DFT results

C₁₄H₁₆MgN₂O₁₂ [P1̄, #2] by r2SCAN+rVV10 => m*_DOS (electrons) 13 m0, N_C (300 K) 1.2e+21 per cm³, CB1–CB2 separation 0.00 eV, valence-band hole effective mass 8.6 m0, valence-band density-of-states effective mass 7.5 m0, hole effective density of states (Nv) at 300 K 5.1e+20 per cm³
ThCu₂Rb₂S₄ [C2/m, #12] by r2SCAN => m*_DOS (electrons) 1.8 m0, N_C (300 K) 6.2e+19 per cm³, CB1–CB2 separation 0.87 eV, valence-band hole effective mass 1.3 m0, valence-band density-of-states effective mass 3.5 m0, hole effective density of states (Nv) at 300 K 1.6e+20 per cm³
NiVKAs₂ [I4̄m2, #119] by r2SCAN => m*_DOS (electrons) 3.2 m0, N_C (300 K) 1.5e+20 per cm³, splitting between the lowest CB and the next like-spin CB 0.03 eV, valence-band hole effective mass 1.6 m0, valence-band density-of-states effective mass 3.0 m0, hole effective density of states (Nv) at 300 K 1.3e+20 per cm³
monoclinic Cu₂SiS₃ by r2SCAN => m*_DOS (electrons) 1.6 m0, N_C (300 K) 5e+19 per cm³, CB1–CB2 separation 0.99 eV, valence-band hole effective mass 0.96 m0, valence-band density-of-states effective mass 1.2 m0, hole effective density of states (Nv) at 300 K 3.3e+19 per cm³